Simulation summary

At the rVV10 level, BaC8 (Fddd) shows an electronic density of states near the Fermi level (within about 0.4 eV) of 0.194 states/eV per atom.